Simulation summary

Within r2SCAN meta-GGA, cubic perovskite CrSrO3 (No. 221) is found to have a width of the transparency window above the lowest plasmon of 0.02 eV, a chroma C* of 17, a color coordinate L* of 58, an a* of -16, a CIELAB b* of 7 and a plasma energy (minimum over polarisation directions) of 1.43 eV.
rhombohedral Ir3Te8 (No. 148) was studied in r2SCAN meta-GGA, where its width of the transparency window above the lowest plasmon equals 0.08 eV, its bandwidth of hyperbolic dispersion equals 0.14 eV, its chroma C* equals 1, its color coordinate L* equals 74.1, its a* equals 1 and its CIELAB b* equals -1.
NaSrB12 (Fm-3m) was studied in r2SCAN meta-GGA, where its width of the transparency window above the lowest plasmon equals 1.21 eV, its bandwidth of hyperbolic dispersion equals 0.00 eV, its chroma C* equals 25, its color coordinate L* equals 39, its a* equals -3 and its CIELAB b* equals -25.
Within r²SCAN+rVV10, LiY3Te4 (I4/mmm) is found to have a width of the transparency window above the lowest plasmon of 0.00 eV, a bandwidth of hyperbolic dispersion of 0.21 eV, a chroma C* of 15, a color coordinate L* of 46, an a* of -4 and a CIELAB b* of -14.
Within r2SCAN meta-GGA, Ca4LaTe5 (I4/m) is found to have a width of the transparency window above the lowest plasmon of 0.04 eV, a bandwidth of hyperbolic dispersion of 0.00 eV, a chroma C* of 11, a color coordinate L* of 50, an a* of -1 and a CIELAB b* of -11.
cubic Zr4CuS8 (No. 216) was studied in r2SCAN meta-GGA, where its width of the transparency window above the lowest plasmon equals 0.32 eV, its bandwidth of hyperbolic dispersion equals 0.00 eV, its chroma C* equals 8, its color coordinate L* equals 67, its a* equals 2 and its CIELAB b* equals 7.
Cs4Tl2O (R-3m) was studied in r2SCAN meta-GGA, where its width of the transparency window above the lowest plasmon equals 0.00 eV, its bandwidth of hyperbolic dispersion equals 0.00 eV, its chroma C* equals 23, its color coordinate L* equals 74, its a* equals 0.00 and its CIELAB b* equals 23.
Within r2SCAN meta-GGA, Pm2SCl2 (R-3m) is found to have a width of the transparency window above the lowest plasmon of 1.37 eV, a bandwidth of hyperbolic dispersion of 1.58 eV, a chroma C* of 16, a color coordinate L* of 67, an a* of 12 and a CIELAB b* of -10.
Within r²SCAN+rVV10, tetragonal Cu2BaKTe4 (No. 107) is found to have a width of the transparency window above the lowest plasmon of 0.22 eV, a bandwidth of hyperbolic dispersion of 1.63 eV, a chroma C* of 35, a color coordinate L* of 53, an a* of 33 and a CIELAB b* of -8.
trigonal Y3CSe2 (No. 164) was studied in r2SCAN meta-GGA, where its width of the transparency window above the lowest plasmon equals 0.19 eV, its bandwidth of hyperbolic dispersion equals 0.00 eV, its chroma C* equals 3, its color coordinate L* equals 59, its a* equals -3 and its CIELAB b* equals 0.0.
tetragonal OsCoSr2O6 (No. 87) was studied in r2SCAN meta-GGA, where its width of the transparency window above the lowest plasmon equals 0.00 eV, its chroma C* equals 16, its color coordinate L* equals 48, its a* equals 16, its CIELAB b* equals 1 and its plasma energy (minimum over polarisation directions) equals 0.89 eV.
Within r2SCAN meta-GGA, Li4ReO5 (I4/m) is found to have a width of the transparency window above the lowest plasmon of 1.18 eV, a bandwidth of hyperbolic dispersion of 1.34 eV, a chroma C* of 11, a color coordinate L* of 44, an a* of 2 and a CIELAB b* of -11.